Computed values

Compound & System & Theory & Remark & Thermochemical onset at 0 K [eV] \\
\hline
gas-phase dissociative electron attachment e⁻ + TiCl(OEt) → Ti(OEt)⁻ + Cl & - & B2GP-PLYP-D3(BJ)//ωB97X-D3(BJ) & not checked against measurements & 4.67 \\
formation of the Mo(O)H⁺/Cl⁻ ion pair in electron collisions with free Mo(O)HCl molecules & - & r2SCAN-D4//ωB97X-D3(BJ) & not checked against measurements & 9.16 \\
gas-phase ion-pair formation e⁻ + SnHMe2 → SnMe2⁺ + H⁻ + e⁻ & - & ωB97M-V//ωB97X-D3(BJ) & not checked against measurements & 8.84 \\
electron-attachment-induced SiH3 loss from gas-phase SnH(SiH3) giving SnH⁻ & - & PBE0-D3(BJ)//ωB97X-D3(BJ) & not checked against measurements & 0.95 \\
electron-attachment-induced fragmentation of vapor-phase InHFCl into InFCl⁻ and neutral H & - & r2SCAN-D4//ωB97X-D3(BJ) & not checked against measurements & -0.37 \\
gas-phase dissociative electron attachment e⁻ + ZnMeBr → ZnBr + CH3⁻ & - & r2SCAN-D4//ωB97X-D3(BJ) & not checked against measurements & 3.07 \\
the gas-phase ion-pair formation e⁻ + CF3CF=CHF → CF3CFCF⁺ (rearranged) + H⁻ + e⁻ & parent molecule: (Z)-1,2,3,3,3-pentafluoropropene & PBE0-D3(BJ)//ωB97X-D3(BJ) & not checked against measurements & 11.51 \\
the gas-phase dissociative electron attachment e⁻ + GeMe3(NCO) → GeMe2(NCO)⁻ + CH3 & - & ωB97M-V//ωB97X-D3(BJ) & not checked against measurements & 1.31 \\
electron-attachment-induced fragmentation of vapor-phase MnO2F into MnOF⁻ and neutral O & - & ωB97M-V//ωB97X-D3(BJ) & not checked against measurements; unsure, as CCSD(T) disagrees; a ground state's spin is unsure & 0.92 \\
electron-attachment-induced CH2 loss from gas-phase C2H5 giving CH3⁻ & parent molecule: ethyl radical & CCSD(T)//ωB97X-D3(BJ) & not checked against measurements & 4.14 \\
the gas-phase dissociative electron attachment e⁻ + SnF2 → SnF + F⁻ & - & B2GP-PLYP-D3(BJ)//ωB97X-D3(BJ) & not checked against measurements & 1.85 \\
the gas-phase dissociative electron attachment e⁻ + Mo(NtBu)H2 → Mo(NtBu)H⁻ + H & - & r2SCAN-D4//ωB97X-D3(BJ) & not checked against measurements; a ground state's spin is unsure & 2.14 \\
process e⁻ + SiF3(NH3) → SiF2(NH3)⁻ + F (DEA, gas phase, product anion as loosely associated fragments) & - & r2SCAN-D4//ωB97X-D3(BJ) & not checked against measurements & 4.52 \\
gas-phase dissociative electron attachment e⁻ + AlMe(iPr) → AlMe + iPr⁻ & - & ωB97M-V//ωB97X-D3(BJ) & not checked against measurements & 1.58 \\
GaCl + H⁺ + 2e⁻ channel in the electron ionization of gas-phase GaHCl & - & B2GP-PLYP-D3(BJ)//ωB97X-D3(BJ) & not checked against measurements & 14.48 \\
gas-phase dissociative electron attachment e⁻ + Zr(NEtMe)4 → Zr(NEtMe)3 + NEtMe⁻ & - & PBE0-D3(BJ)//ωB97X-D3(BJ) & not checked against measurements & 3.17 \\